## Si(111)/Mo2B interface
DFT (r2SCAN) results
interface energy: 1.10 J/m²

## Fdd2 Ba3P4(110) on R-3m CuGaO2(01-12)
r2SCAN+rVV10 results
work of separation: 0.83 J/m²
shortest distance across: 2.45 Å
interface dipole: -1.27 eV

## Si(111)/K interface
DFT (r2SCAN) results
interface energy: 0.43 J/m²

## tetragonal SrO2(001)/cubic GeTe(110)
r2SCAN+rVV10 results
work of separation: 0.35 J/m²
shortest distance across: 2.89 Å
interface dipole: -0.36 eV

## bilayer TiTeS
r2SCAN+rVV10 results
remark: this method failed a lab check: work of separation
work of separation: 0.314 J/m²

## BeTe(001)/LaCu2 interface
DFT (r2SCAN) results
interface energy: -1.43 J/m²

## film of tetragonal ZrH2(101) on monoclinic ZrSe3(001)
r2SCAN+rVV10 with HSE06 band edges results
remark: this method failed a lab check: a barrier's change between two metals on one substrate
electron barrier: 0.11 eV
hole barrier: 0.84 eV

## film of OsY on amorphous HfO2
DFT (r2SCAN) results
remark: a learned potential made the glass
work function of the parted electrode: 2.928 eV
unrelaxed work of separation: 3.199 J/m²